Simulation summary

LuNi₂Si₃ (I4/mmm, no. 139) | PET-OMat-S (machine-learned potential) | energy of formation -0.70 eV/atom
L12 MnPt3 (Pm-3m) | SevenNet-l3i5 (machine-learned potential) | bulk modulus 218 GPa
Zr4Ti4CuAg3 (I4mm) | AM05 | density of states within about 0.4 eV of the Fermi level 0.938 states/eV per atom
K₂CdSnI₆ (R3, no. 146) | r²SCAN | volume 42.9 Å³/atom
C₉H₅N (P-1, no. 2), biaxial ε_∥ = +0.75%, (001) plane | PET-OMAD-S+D3(BJ) (machine-learned potential) | energy relative to the unstrained cell 0.040 meV/atom | mean in-plane stress, positive in tension 0.074 GPa
MnTe2 (Cmce), -1.6% biaxial strain in the (001) plane | HSE06 | net moment 1.05 μB/atom
Ba₃Ag₃AuIn₂ (Cm, no. 8) | PBEsol | volume 28.7 Å³/atom
Ti₂Co₇ (Fmmm, no. 69) | r²SCAN (remark: doubtful) | net moment 1.05 μB/atom
CuScS₂ (P-4m2, no. 115) | r²SCAN | density 3.426 g/cm³ | mean distance to the nearest neighbour 2.358 Å | lattice constant a 3.972 Å | lattice constant c 5.304 Å | mean distance from the Sc site to its 4 nearest neighbours 2.453 Å
MgCd₅S₃Te₃ (P3m1, no. 156) | r²SCAN | mean electron mass 0.14 m_e
PbVO3 (P21/m), spins alternating (010) planes | TM | largest spin moment on one atom 0.927 μB
2H-vanadium ditelluride (P6₃/mmc, no. 194) | rVV10 | density of states within about 0.2 eV of the Fermi level 0.339 states/eV per atom | spin polarisation near the Fermi level -41.23 % | largest spin moment on one atom 0.978 μB
Ag₇Au₂Sn₃ (P3m1, no. 156) | PET-OMat-S (machine-learned potential) | volume 20.0 Å³/atom
CaYSe₂ (P4/mmm, no. 123) | PBEsol (remark: without LO-TO splitting) | top optical phonon 236 cm-1
KCO₂H (Cmcm, no. 63) | PBEsol | volume 13.6 Å³/atom
Hf₆Co₄Cu₅Au (Amm2, no. 38), -1.6% [001] uniaxial strain | r²SCAN | density of states within about 0.4 eV of the Fermi level 0.695 states/eV per atom | energy relative to the unstrained cell 1.884 meV/atom | uniaxial stress, positive in tension -2.225 GPa